DFT results

formula & symmetry & case & functional & remark & surface formation energy [J m-2] \\
\hline
monoclinic Fe2Sr2LiN3 & C2/c & (010) surface & r²SCAN & - & 1.1 \\
rhombohedral Zr2Te3 & R-3 & (2-1-16) surface & r²SCAN & - & 0.5 \\
monoclinic Zr6C3O2 & C2/m & (10-1) surface & r²SCAN & - & 1.7 \\
monoclinic PtAgO2 & P2/m & (10-1) surface & r²SCAN & may be polar & 0.8 \\
tetragonal IrNiSbO6 & P42nm & (100) surface & r²SCAN+U & - & 1.6 \\
Ge2Te3 & C2/m & (001) surface & r²SCAN & - & 0.0 \\
B2 CdSc & Pm-3m & (100) surface & r²SCAN & - & 1.4 \\
orthorhombic Ta2Ba5O10 & Cmc21 & (001) surface & r²SCAN & - & 0.6 \\
Nb4N5 & I4/m & (001) surface & r²SCAN & - & 1.3 \\
orthorhombic AlCuTeS & I212121 & (011) surface & r²SCAN & - & 0.4 \\
Mn3O5(OH) & Cm & (301) surface & r²SCAN & may be polar & 0.8 \\
rhombohedral Ge3Te4 & R-3m & (0001) surface & r²SCAN+rVV10 & - & 0.2 \\
Mg3(BO3)F3 & P63/m & (11-21) surface & r²SCAN & - & 1.0 \\
tetragonal HgPt7Ca2P3 & I-4m2 & (114) surface & r²SCAN & perhaps lowered by a distortion & 1.1 \\
Zr5Te4 & I4/m & (110) surface & r²SCAN & - & 0.5 \\
TlSe-type In0.5Ga0.5Se & - & (110) surface & r²SCAN+rVV10 & - & 0.3 \\